DFT results

| Formula | Space group | Case | Functional | Result | observed |
|---|---|---|---|---|---|
| ordered W0.25Mo0.75STe | Pm | - | r2SCAN+D3(BJ) | minimum first-shell coordination distance d_min of W 2.383 Å; longest W–X distance (X = first-shell neighbor) 2.822 Å | - |
| CdI2-type FeCl2 | - | - | r2SCAN+rVV10 | electronic DOS in a window of about ±0.4 eV centered on the Fermi energy 0.674 states/eV per atom; largest local magnetic moment (spin contribution) 3.607 Bohr magnetons | FeCl2 (hexagonal, R-3m): ordered moment = 4.4 μB (for Fe, neutron diffraction) |
| H4 Mg3 O5 | P-3m1 | uniaxial strain ∥ [1-100]: +1.6% | PBE+D3(BJ) | lattice parameter a 3.124 Å; unit-cell parameter c 11.86 Å; mass density 2.627 g/cm3; mean distance to the closest neighbouring atom 1.344 Å; minimum first-shell coordination distance d_min of O 0.969 Å; longest O–X distance (X = first-shell neighbor) 2.193 Å | - |
| Ca1 Mn2 O6 Y1 | Pmn21 | - | PBE+U | magnetic moment per atom 0.70 Bohr magnetons per atom | - |